DFT results

At the r²SCAN level, K3AgS2 in Ibam shows a computed band gap of 2.49 eV.

According to r²SCAN, Hf3TaB4 in Pmm2 has a volume of 12.4 Å³/atom.

At the r²SCAN level, Zn2AlCr3Te8 in R-3m shows a net moment of 0.00 μB/atom.

According to r²SCAN, Na2ScF5 in Cmcm has a density of 2.48 g/cm³, an energy above competing phases of 29 meV/atom and a cohesive energy of 4.94 eV/atom.